DFT results

tetragonal CdZnSn2As4 in I-4 by r²SCAN+rVV10 => rms displacement along one axis at 0 K (Cd) 0.045 Å, rms displacement along one axis at 0 K (Zn) 0.050 Å, rms displacement along one axis at 0 K (Sn) 0.039 Å, rms displacement along one axis at 0 K (As) 0.043 Å
monoclinic Ca3MnO4 in C2/m by r²SCAN+U => rms displacement along one axis at 0 K (Ca) 0.044 Å, rms displacement along one axis at 0 K (Mn) 0.047 Å, rms displacement along one axis at 0 K (O) 0.058 Å
L12 Ni3Ge in Pm-3m by DFT-r2SCAN => rms displacement along one axis at 0 K (Ni) 0.040 Å, rms displacement along one axis at 0 K (Ge) 0.038 Å
Cs3FeBr5 in I4/mcm by r²SCAN+U+rVV10 => rms displacement along one axis at 0 K (Cs) 0.052 Å, rms displacement along one axis at 0 K (Fe) 0.054 Å, rms displacement along one axis at 0 K (Br) 0.060 Å